Calculated properties

Task: estimate the DFT (PBE) result for ordered Ge1.5Sn1.5N4 (space group P-6, No. 174).
Answer: formation energy 0.22 eV per atom

Task: estimate the DFT (r2SCAN) result for a two-dimensional crystal of MoS2 (molybdenum disulfide).
Answer: formation energy -0.98 eV per atom

Q: What does MS2 give for ReO2 (space group P42/mnm) (remark: doubtful: it includes the strain energy of another functional's geometry)?
A: The formation energy is -1.34 eV per atom.
In the lab, ReO2 (phase not stated) shows a formation enthalpy of -424.7 kJ/mol (298 K).

Task: estimate the PBE+U result for EuNi7In6 (space group Ibam, No. 72).
Answer: formation energy -0.20 eV per atom

Q: What does SevenNet-0 (machine-learned potential) give for SbO2 (antimony tetroxide) (space group I41/amd, No. 141)?
A: The formation energy is -1.23 eV per atom.
In the lab, Sb2O4 (phase not stated) shows a formation enthalpy of -907.5 kJ/mol (298 K).

Q: What does DFT (PBEsol) give for ordered Ta1.5Nb0.5O5 (space group Cm, No. 8)?
A: The formation energy is -2.86 eV per atom.

Task: estimate the DFT (PBE) result for HfTi2VN4 (space group P2/m, No. 10).
Answer: formation energy -1.48 eV per atom

Q: What does PET-MAD-S 1.6 (machine-learned potential) give for ordered Sn0.125Si0.375Ge0.5 (space group I-42m, No. 121)?
A: The formation energy is 0.05 eV per atom.

Q: What does PBE+U give for Cs2LiCrF6 (space group P-3m1)?
A: The formation energy is -3.14 eV per atom.

Q: What does rev-vdW-DF2 give for TiNiP2S6 (space group C2)?
A: The formation energy is -0.60 eV per atom.

Task: estimate the DFT-LDA result for HfTi5N6 (space group P2/m, No. 10) (remark: doubtful: it includes the strain energy of another functional's geometry).
Answer: formation energy -2.40 eV per atom

Q: What does PBE+D3(BJ) give for Ga2SeS (space group P-6m2)?
A: The formation energy is -0.63 eV per atom.

Task: estimate the DFT (r2SCAN) result for Ti4FeS8 (space group F-43m, No. 216) (remark: doubtful: it includes the strain energy of another functional's geometry).
Answer: formation energy -1.39 eV per atom

Task: estimate the PBE+D4 result for α-gallium oxide (remark: doubtful: it includes the strain energy of another functional's geometry).
Answer: formation energy -1.91 eV per atom
In the lab, Ga2O3 (C2/m) shows a formation enthalpy of -1080 kJ/mol (298 K).

Task: estimate the PW91 result for Pb2HfRuO6 (space group C2/m) (remark: doubtful: it includes the strain energy of another functional's geometry).
Answer: formation energy -1.87 eV per atom

Task: estimate the DFT-LDA result for Sn2CdO3 (space group P4/nmm, No. 129).
Answer: formation energy -1.13 eV per atom

Q: What does DFT (PBEsol) give for ordered Ti0.5Hf0.5Si0.5Ge0.5 (space group Pmmm, No. 47)?
A: The formation energy is -0.52 eV per atom.

Task: estimate the DFT-LDA result for PtPdSi2 (space group Cc, No. 9).
Answer: formation energy -0.69 eV per atom

Q: What does DFT (PBE) give for K3Cl2Br (space group P-6m2, No. 187) (P-6m2 order with 19% unlike pairs)?
A: The formation energy is -1.91 eV per atom.

Q: What does PET-OMAD-S (machine-learned potential) give for ZrSi2N4 (space group P21/m, No. 11)?
A: The formation energy is -1.24 eV per atom.

Q: What does DFT (r2SCAN) give for Sr2SO (space group P4/mmm) (remark: doubtful: it includes the strain energy of another functional's geometry)?
A: The formation energy is -2.48 eV per atom.

Task: estimate the DFT (r2SCAN) result for AgYSe2 (space group P3m1, No. 156) (remark: doubtful: it includes the strain energy of another functional's geometry).
Answer: formation energy -1.25 eV per atom

Task: estimate the PET-OMAD-S (machine-learned potential) result for HfTaNb4N6 (space group Pm).
Answer: formation energy -1.42 eV per atom

Q: What does DFT (PBE) give for ordered Hg0.5Zn0.5O (space group P3m1, No. 156)?
A: The formation energy is -0.74 eV per atom.